DFT results

PBE0-D3(BJ) on r2SCAN+rVV10 geometries run on glassy GeSe2, one N2 molecule, most stable site in a single supercell, center 3.28 Å from the nearest unperturbed host atom, shortest guest–host distance d(N–Se) = 3.33 Å (remark: not checked against measurements; a learned potential made the glass) finished: binding energy of the dissolved species in the host (free gas as zero, negative if bound) = -0.17 eV
r²SCAN run on Pca2₁ HfO2 with La on 3.12% and V on 3.12% of the cation sites, unstressed, disorder represented by a single Hf30LaVO64 quasirandom cell (remark: not checked against measurements) finished: Hill average of the bulk modulus, KH = 184 GPa, G_VRH = 100 GPa
RPBE//r2SCAN+rVV10 run on fivefold site on the (01-12) surface of GaF3, ligand transfer F* + AlH(CH3)2 → H* + AlF(CH3)2, which hands H to a top Ga atom (originally bonded to 5 F), 2.01 nm^2 surface supercell (remark: r2SCAN+rVV10 missed its lab check on barriers; a barrierless path may exist; a higher saddle may lie on the way; a lower path may exist; the saddle covers only a later part of the step; the saddle covers only part of the step; the saddle may be that of another motion) finished: reverse barrier from the adsorbed products = 0.19 eV
DD-PBE0 on r2SCAN geometries run on rhodium interstitial in amorphous Al2SiO5, charge state q = 0, lowest-energy site per supercell, averaged over supercells (remark: not checked against measurements; a learned potential made the glass) finished: dissolution energy with respect to a free Rh atom = -1.60 eV
ωB97M-V//ωB97X-D3(BJ) run on gas-phase ion-pair formation e⁻ + Sb(NMe2)3 → Sb(NMe2)2⁻ + NMe2⁺ (rearranged) + e⁻ (remark: not checked against measurements) finished: reaction threshold energy from thermochemistry at 0 K = 6.96 eV
r²SCAN run on amorphous indium gallium zinc oxide with an atomic ratio of In:Ga:Zn = 2:1:2, O atom (bonded to 2 In and 2 Zn; 2.22 Å from the defect) at an O vacancy (charge +2; the missing O was bonded to 3 In and 1 Zn; nearest metals Zn at 2.0 Å, In at 2.2 Å, In at 2.6 Å, Zn at 2.8 Å and In at 3.2 Å) (remark: such values missed their lab check; a learned potential made the glass) finished: ¹⁷O C_Q = -2.34 MHz, ηQ = 0.63
rev-vdW-DF2//r2SCAN+rVV10 run on hydroxylated bixbyite In2O3(111) with 3.4 bridging OH/nm², reaction OH* + MeSO3H → O3SMe* + H2O (surface group's replacement), periodic surface cell, 1.78 nm² (remark: not checked against measurements; a barrierless path may exist; a higher saddle may lie on the way; a lower path may exist; the product isn't quite the equation's; the saddle covers only a later part of the step; the saddle covers only part of the step) finished: reverse barrier from the adsorbed products = 0.25 eV
r2SCAN ΔSCF on r2SCAN+rVV10 geometries run on AlN(0001), with three F for every four top Al atoms, Ga atom (in C2H6Ga; bonded to 2 C, and to 2 F of the surface) of reacted GaMe3 (split into C2H6Ga (on Al and F) and CH3 (on Al)), coverage 1.00 per nm² (remark: not checked against measurements; the slab has an unscreened polarization field; other products may be lower) finished: Ga 2p3/2 CLS (ref. Ga bound to 3 C in GaMe3 gas) = 1.26 eV, ΔEIS(Ga 2p3/2) relative to Ga bonded to 3 C in gaseous GaMe3 = 1.97 eV, final-state effect on the Ga 2p3/2 core-level binding-energy shift relative to Ga bonded to 3 C in gas-phase Ga(CH3)3 = -0.71 eV
r2SCAN+rVV10 run on fluorinated ZnO(10-10) (wurtzite) with F at 11.9 per nm², C atom (bonded to H and 2 C; one of 5 alike) of intact adsorbed aniline, coverage = 0.75/nm2 (remark: the surface is metastable, as it has a lower form; a bond of the surface opens) finished: internuclear distance of the carbon-hydrogen bond = 1.08 Å, length of the C–C bond = 1.39 Å, height above the topmost non-hydrogen atom of the adsorbate-free surface = 1.7 Å
PBEsol on HSE06 geometries run on tetragonal rutile SnO2, aluminum atom occupying a tin lattice site next to an aluminum atom occupying a tin lattice site (Al(Sn)–Al(Sn)), charge 0, spin 1, about C1 symmetry, nucleus: O with 2 Al at 2.12 to 2.17 Å and 1 Sn at 2.21 Å, with the most spin (remark: not a gapped ground state in this method) finished: ¹⁷O Fermi contact term = -13.4 MHz, ¹⁷O dipolar hyperfine coupling T (A∥ = a_iso + 2T) = -49.9 MHz, oxygen-17 quadrupole coupling constant (QCC) = -8.61 MHz, Voronoi atomic spin population ρ = 0.694 electrons
HSE06 on r2SCAN+rVV10 geometries run on (Al, V) co-doped monoclinic ZrO2 (P21/c) with 3.12% Al and 3.12% V on the cation sites, unstressed, disorder represented by a single Zr30AlVO64 quasirandom cell (remark: not checked against measurements) finished: theoretical band gap (counting any defect levels) = 3.23 eV
r²SCAN run on MoSi2 (I4/mmm), molybdenum self-interstitial (Mo(i)) (remark: this method missed its lab check on diffusion in compounds; its lowest form is Mo on Si's site plus Si interstitial; a lower path may exist) finished: Em in the basal plane = 1.23 eV, saddle-point energy relative to the unreconstructed defect, in the basal plane = 0.02 eV, c-axis migration barrier = 2.69 eV, saddle-point energy relative to the unreconstructed defect, along c = 1.48 eV